{"formula": "Ba4Zr2HfPbO12", "sg": "I4/mmm", "xc": "mBJ", "electron effective mass m* [m0]": 0.63}
{"formula": "WTeMoO9", "sg": "P3m1, no. 156", "xc": "GGA-PBE", "electron effective mass m* [m0]": 0.60}
{"formula": "B4PN3", "sg": "P-43m, no. 215", "xc": "GGA-PBE", "electron effective mass m* [m0]": 0.36}
{"formula": "Bi3SbTe6", "sg": "Cm, no. 8", "case": "atomically thin sheet, 2-layer-thick film", "xc": "LDA", "electron effective mass m* [m0]": 0.08}
{"formula": "Mg2Zn2S3Te", "sg": "Amm2, no. 38", "xc": "LDA", "electron effective mass m* [m0]": 0.17}
{"formula": "HfSiO4", "sg": "I-4m2", "xc": "GGA-PBE", "remark": "doubtful", "electron effective mass m* [m0]": 1.10}
{"formula": "Sn2ZrTiO6", "sg": "I4mm, no. 107", "xc": "GGA-PBEsol", "remark": "doubtful", "electron effective mass m* [m0]": 0.32}
{"formula": "GaAlS3", "sg": "R3c", "xc": "GGA-PBE", "electron effective mass m* [m0]": 0.15}
{"formula": "CsRbTl2Bi4O8", "sg": "C2, no. 5", "xc": "LDA", "remark": "doubtful: it relaxed to a cell whose proportions differ from the given one's by over 8%", "electron effective mass m* [m0]": 0.70}
{"formula": "CuI", "sg": "P4/nmm", "case": "sheet, 2 layers", "xc": "GLLB-SC", "electron effective mass m* [m0]": 0.31}
{"formula": "Hf3S4Se2", "sg": "Cm, no. 8", "xc": "vdW-DF-cx", "remark": "doubtful", "electron effective mass m* [m0]": 0.51}
{"formula": "TiSiO4 (titanium orthosilicate)", "sg": "Pmc2_1, no. 26", "xc": "r²SCAN", "remark": "doubtful", "electron effective mass m* [m0]": 2.48}
{"formula": "Rb2CdICl3", "sg": "Immm, no. 71", "xc": "PBE+D3(BJ)", "electron effective mass m* [m0]": 0.48}
{"formula": "Hf2Zr2S5Se3", "sg": "Cm", "case": "sheet, 2 layers", "xc": "LDA", "electron effective mass m* [m0]": 0.34}
{"formula": "W2S3Se", "sg": "Cm, no. 8", "case": "atomically thin sheet, 3-layer-thick film", "xc": "GGA-PBE", "remark": "doubtful", "electron effective mass m* [m0]": 0.47}
{"formula": "Na2CoSnO4", "sg": "C2/m, no. 12", "xc": "r²SCAN", "electron effective mass m* [m0]": 0.36}
{"formula": "Sc2BiSbSe4Te2", "sg": "Cm, no. 8", "case": "atomically thin sheet, 1 monolayer", "xc": "LDA", "remark": "doubtful", "electron effective mass m* [m0]": 0.64}
{"formula": "CdMgZn2O4", "sg": "Amm2, no. 38", "xc": "GGA-PBE", "electron effective mass m* [m0]": 0.19}
{"formula": "Mg2TiGeO6", "sg": "R3, no. 146", "xc": "GGA-PBEsol", "electron effective mass m* [m0]": 1.36}
{"formula": "ZnSc2O4 spinel", "xc": "r2SCAN+D3(BJ)", "electron effective mass m* [m0]": 0.48}
{"formula": "MgSiO3 (magnesium metasilicate)", "sg": "C2/m, no. 12", "xc": "GGA-PBE", "electron effective mass m* [m0]": 0.42}
{"formula": "SnGeS2", "sg": "Pmc2_1, no. 26", "xc": "GGA-PBEsol", "electron effective mass m* [m0]": 0.31}
{"formula": "B2TaNbO8", "sg": "I-4m2", "xc": "GGA-PBE", "remark": "doubtful", "electron effective mass m* [m0]": 4.28}
{"formula": "W2MoS5Se", "sg": "Cm, no. 8", "xc": "GGA-PBE", "remark": "doubtful", "electron effective mass m* [m0]": 0.58}
{"formula": "WMo3Se6Te2", "sg": "Pm, no. 6", "xc": "optB88-vdW", "electron effective mass m* [m0]": 0.78}
{"formula": "Al5InP3As3", "sg": "Cm, no. 8", "xc": "LDA", "remark": "doubtful", "electron effective mass m* [m0]": 0.33}
{"formula": "SnO", "sg": "Pmn21", "case": "sheet, 3 layers", "xc": "r2SCAN+rVV10", "electron effective mass m* [m0]": 0.37}
{"formula": "Y4Hf3SnO14", "sg": "R-3m, no. 166", "xc": "LDA", "electron effective mass m* [m0]": 0.64}
{"formula": "TiGe2SiO8", "sg": "Pmmn, no. 59", "xc": "SCAN", "electron effective mass m* [m0]": 1.12}
{"formula": "Cu2SO4 (copper(I) sulfate)", "sg": "Fddd, no. 70", "case": "atomically thin sheet, 1 monolayer", "xc": "rVV10", "electron effective mass m* [m0]": 0.86}
{"formula": "MgSnGeO5", "sg": "Amm2, no. 38", "xc": "GGA-PBE", "electron effective mass m* [m0]": 0.27}
{"formula": "Al5GaN6", "sg": "P31m, no. 157", "xc": "GGA-PBEsol", "electron effective mass m* [m0]": 0.29}